First-principles data

According to r²SCAN+rVV10 with HSE06 band edges, the hexagonal Ti(0001)/cubic GaP(111)B interface (remark: this method failed a lab check: a barrier's change between two metals on one substrate) has a φBn of 1.18 eV and a φBp of 1.03 eV. In experiments on Ti on GaP, the Schottky barrier for electrons is 1.12 eV (300 K, n-type; average where reported values spread) and the Schottky barrier for holes is 1.03 eV ((110) face, laterally homogeneous, image-force corrected, I/V).

At the r²SCAN with HSE06 band edges level, a CrGe contact on Si(111) shows a φBn of 0.20 eV and a φBp of 0.92 eV.